DFT results

Ba4Os3O12 (space group #166), (0001) slab
functional: DFT-r2SCAN
E_surf: 0.5 J/m2

TiFeCoSi (space group #216), (110) slab
functional: DFT-r2SCAN
E_surf: 2.3 J/m2

Pd6VSe2S6 (space group #146), (2-1-13) slab
functional: DFT-r2SCAN
remark: may be polar
E_surf: 0.7 J/m2

Sn2TcO6 (space group #60), (100) slab
functional: DFT-r2SCAN
E_surf: 1.2 J/m2

Co6Si2B (space group #189), (21-30) slab
functional: DFT-r2SCAN
E_surf: 2.4 J/m2

spinel MgSc2Se4 (space group #227), (100) slab
functional: r2SCAN+rVV10
remark: may be polar
E_surf: 0.8 J/m2

MgHgGe (space group Pnma), (110) surface
functional: r2SCAN+rVV10
remark: perhaps lowered by a distortion
E_surf: 0.5 J/m2

AlTe (space group #160), (11-20) slab
functional: DFT-r2SCAN
E_surf: 0.6 J/m2

CaMgTe2 (space group #166), (10-17) slab
functional: DFT-r2SCAN
E_surf: 0.4 J/m2

Pd8Si (space group I4/mmm), (110) surface
functional: DFT-r2SCAN
E_surf: 1.4 J/m2

YCoAl4 (space group Pmma), (101) surface, no spin
functional: DFT-r2SCAN
E_surf: 1.6 J/m2

InSn2Sb (space group #160), (10-11) slab
functional: r2SCAN+rVV10
E_surf: 0.8 J/m2

KTiTe2 (space group #8), (10-1) slab
functional: r2SCAN+rVV10
E_surf: 0.4 J/m2

AgSbTeO6 (space group #163), (0001) slab
functional: DFT-r2SCAN
E_surf: 0.3 J/m2

Cr5Si3 (space group I4/mcm), (100) surface
functional: DFT-r2SCAN
E_surf: 1.9 J/m2

NaCr2Tc4O5F13 (space group C2), (110) surface
functional: r2SCAN+U
remark: may be polar
E_surf: 1.2 J/m2

Ni2Pd2PtAg (space group #123), (103) slab
functional: DFT-r2SCAN
E_surf: 1.4 J/m2

Cu2GaBS4 (space group #121), (111) slab
functional: r2SCAN+rVV10
remark: may be polar
E_surf: 0.8 J/m2

CdIn2SnBi4 (space group #121), (110) slab
functional: r2SCAN+rVV10
E_surf: 0.4 J/m2

CaMgGe2O6 (space group #15), (11-1) slab
functional: DFT-r2SCAN
E_surf: 1.1 J/m2

LiMgH3 (space group #161), (10-10) slab
functional: DFT-r2SCAN
E_surf: 0.7 J/m2

SrCa2LaNiFeNb2O12 (space group #9), (001) slab
functional: DFT-r2SCAN
remark: may be polar
E_surf: 1.2 J/m2

L12 VPt3, (110) slab
functional: DFT (LDA)
E_surf: 2.6 J/m2

InVO4 (space group #2), (111) slab
functional: DFT-r2SCAN
E_surf: 0.8 J/m2